Computed values

Crystal & Symmetry & System & Theory & Result \\
\hline
PtPdSi$_2$ & Pmc2$_1$ & +2.4% biaxial strain in the (010) plane & DFT-r2SCAN & longest center-to-vertex distance in the Si coordination polyhedron 2.898 angstrom; strain along the (010) plane normal -2.242 % \\
W$_2$MoSi$_6$ & C2/m & +0.5% biaxial strain in the (010) plane & DFT-r2SCAN & longest center-to-vertex distance in the Si coordination polyhedron 2.640 angstrom; strain along the (010) plane normal -0.234 % \\
ordered Ge$_{0.875}$Si$_{0.125}$ & Pmm2 & -1.5% biaxial strain in the (100) plane & DFT-PBEsol & longest center-to-vertex distance in the Si coordination polyhedron 2.412 angstrom; strain along the (100) plane normal 0.776 % \\
TiNbSi$_4$ & F222 & - & DFT-PBEsol & longest center-to-vertex distance in the Si coordination polyhedron 3.237 angstrom \\
Ni2GeSi & Pmn21 & +1% biaxial strain in the (001) plane & DFT-PBEsol & longest center-to-vertex distance in the Si coordination polyhedron 2.404 angstrom; strain along the (001) plane normal -0.999 % \\
Sn$_2$SiGeO$_8$ & Cmmm & at 4 GPa & DFT-PBEsol & longest center-to-vertex distance in the Si coordination polyhedron 1.839 angstrom; ΔV/V -1.700 % \\
disilicon dinitride oxide & Cmc2$_1$ & +1.2% biaxial strain in the (010) plane & DFT-PBEsol & longest center-to-vertex distance in the Si coordination polyhedron 1.739 angstrom; strain along the (010) plane normal -0.590 % \\
ordered Sn$_{0.5}$Si$_{0.5}$O$_2$ & C2 & -1% biaxial strain in the (001) plane & DFT-PBE & longest center-to-vertex distance in the Si coordination polyhedron 1.643 angstrom; strain along the (001) plane normal 0.349 % \\
TiTa$_2$Si$_6$ & C222 & - & DFT-PBE & longest center-to-vertex distance in the Si coordination polyhedron 2.848 angstrom \\
Ru2IrNiSi8 & P2/m & -0.5% biaxial strain in the (001) plane & DFT-r2SCAN & longest center-to-vertex distance in the Si coordination polyhedron 2.987 angstrom; strain along the (001) plane normal 0.800 % \\
GeSi4 & C2/m & +1% uniaxial strain along [010] & DFT-PBE & longest center-to-vertex distance in the Si coordination polyhedron 2.418 angstrom; average Poisson strain -0.199 % \\
ordered Si$_{0.5}$Ge$_{0.5}$O$_2$ & P2$_1$ & +3% biaxial strain in the (001) plane & DFT-PBE & longest center-to-vertex distance in the Si coordination polyhedron 1.639 angstrom; strain along the (001) plane normal -1.277 % \\
PbSi$_3$Ge$_4$ & Amm2 & - & DFT-PBE & longest center-to-vertex distance in the Si coordination polyhedron 2.539 angstrom \\
C54 titanium disilicide & - & -1.2% uniaxial strain along [010] & DFT-PBE & longest center-to-vertex distance in the Si coordination polyhedron 2.793 angstrom; average Poisson strain 0.081 % \\
GeCSi$_6$ & Cm & -1.2% biaxial strain in the (100) plane & DFT-r2SCAN & longest center-to-vertex distance in the Si coordination polyhedron 2.432 angstrom; strain along the (100) plane normal 0.593 % \\
Hf$_3$Ni$_2$Si$_3$ & Cmcm & -1% biaxial strain in the (001) plane & DFT-PBE & longest center-to-vertex distance in the Si coordination polyhedron 2.862 angstrom; strain along the (001) plane normal 0.710 % \\